Computed values

Task: estimate the r²SCAN result for Ru substituting for Ti at the coincidence interface of C54 TiSi2(001) with bcc Ta(110) (substituting on the most compressed Ti site, one solute atom per 1.18 nm², matched at 6:15 surface cells, rotated by 10.7°, Ta strained by 1.6% and 0.2%, with a the shortest axis and c the longest) (remark: not checked against measurements; an idealized interface, with no sites tried inside the Ta).
Answer: ΔE_seg from a substitutional site in bulk TiSi2 (negative = attractive) -0.07 eV